| compound | space group | system | method | remark | G_ball/W [G₀/nm] | ballistic electrical conductance divided by cross-section area [×10¹⁵ S/m²] | ballistic G/A as a fraction of the bulk value | relative conductivity σ/σ_bulk (constant-τ approximation, same τ for both) | ballistic conductance ratio G/G_clean (same crystallographic direction) |
|---|---|---|---|---|---|---|---|---|---|
| Ir | Fm-3m, no. 225 | freestanding 3.11 nm (111) film, slab of 14 atomic layers, ordered N adlayer (7.8 atoms/nm²) on the top surface, 300 K, transport along [1-21] | PBEsol on rescaled r²SCAN geometries | not checked against measurements | 60.2 | 1.51 | 0.744 | 0.574 | 0.889 |